Simulation summary

Q: What does HSE06 give for a (111) film of CmPd3 (about 7 Å thick, with Zr for the outermost Cm)?
A: The theoretical band gap is 0.00 eV.

Q: What does HSE06 give for Au3Mg2Cu2 (I4mm)?
A: The theoretical band gap is 0.00 eV.

Task: estimate the r²SCAN+D4 result for a 2D slab of InSb3STe5 (Cm) (1 monolayer) (remark: doubtful).
Answer: ionization potential 5.18 eV

Task: estimate the LDA result for Hf6ReW2Pt3 (Cmmm) (remark: doubtful: it includes the strain energy of another functional's geometry).
Answer: formation energy -0.63 eV/atom

Task: estimate the r²SCAN result for the V_Bi^0 defect in YCd2BiO6 (R3) (40 atoms per supercell).
Answer: theoretical widest gap near the Fermi level 0.517 eV and theoretical gap between filled and empty levels 0.517 eV

Q: What does TPSSh give for LaHBr2 (P63/mmc)?
A: The theoretical widest gap near the Fermi level is 4.719 eV and the theoretical gap between filled and empty levels is 4.719 eV.

Q: What does LDA give for WIrO4 (Cmmm)?
A: The theoretical band gap is 0.00 eV.

Q: What does HSE06 give for hexagonal magnesium boronitride?
A: The theoretical widest gap near the Fermi level is 2.594 eV and the theoretical gap between filled and empty levels is 2.594 eV.

Task: estimate the HSE06 result for the (100) surface of MoRh2Co (I4/mmm) (5.6 Å film).
Answer: density of states within about 0.2 eV of the Fermi level 0.589 states/eV per atom, spin polarisation near the Fermi level -5.01 % and largest spin moment on one atom 2.368 μB

Q: What does r²SCAN give for MgPb2Sn2Se5 (Imm2)?
A: The volume is 27.0 Å³/atom.

Q: What does PBEsol give for the (001) Pb2RuBiO6 surface (P2_1/c) (film thickness 8.3 Å) (remark: not the ground state)?
A: The magnetic moment is 0.28 μB/atom.

Task: estimate the MACE-MPA-0 (machine-learned potential) result for BaSrZn2SiSn (P3m1).
Answer: shear modulus (Hill average) 23.57 GPa, Young's modulus (Hill average) 59.06 GPa, elastic constant C11 91.48 GPa, elastic constant C12 35.47 GPa, elastic constant C13 26.54 GPa and elastic constant C33 38.25 GPa

Task: estimate the TM result for the Li_Zn defect (site 3 of 3) in CdZn5Te6 (P-4m2) (site fraction 1/10) (remark: doubtful: it includes the strain energy of another functional's geometry).
Answer: substitution energy -0.18 eV

Q: What does vdW-DF2 give for the (110) surface of Ti3GeC (Cmcm) (6.0 Å film)?
A: The theoretical band gap is 0.00 eV.

Task: estimate the HSE06 result for the (010) surface of La6NSe3S2 (C2/m) (18.4 Å film).
Answer: work function 2.48 eV

Q: What does PBEsol give for the Mg_Sn defect in chalcopyrite zinc tin diarsenide (I-42d) (site fraction 1/8)?
A: The substitution energy is 0.42 eV.

Task: estimate the optB88-vdW result for NiPd7B4 (Cm) (remark: doubtful: it includes the strain energy of another functional's geometry).
Answer: energy of mixing from Pd2B and Ni2B in the Pnnm structure 32.34 meV/atom

Task: estimate the HSE06 result for the P_Te defect (site 1 of 2) in SrSn2Te3 (C2/m) (site fraction 1/15).
Answer: substitution energy 1.62 eV

Q: What does PBEsol give for the (010) BaPtBi3 surface (Pmn2_1) (film thickness 13.1 Å)?
A: The density of states within about 0.2 eV of the Fermi level is 0.452 states/eV per atom.

Task: estimate the rev-vdW-DF2 result for the (100) surface of SrCd2Ge2 (I4/mmm) (6.7 Å film).
Answer: work function 3.99 eV

Q: What does GW (G0W0 from r²SCAN) give for the Cs_Rb defect in RbKPtTe2 (Imm2) (site fraction 1/8)?
A: The theoretical widest gap near the Fermi level is 1.920 eV and the theoretical gap between filled and empty levels is 1.920 eV.

Q: What does PBEsol give for the C_N defect (site 3 of 4) in Y3Sc4N7 (Immm) (site fraction 1/14) (remark: doubtful: the moment doesn't fit the electron count, so bands are partly filled on this k-mesh)?
A: The net spin moment of the cell is 0.662 μB and the largest spin moment on one atom is 0.288 μB.

Task: estimate the HSE06 result for TiNbPdZn (P4mm).
Answer: density of states within about 0.2 eV of the Fermi level 0.551 states/eV per atom and mean Fermi velocity 3.023 10⁵ m/s

Q: What does r²SCAN give for Sb4SiS8 (F-43m)?
A: The electron effective mass is 0.35 m_e.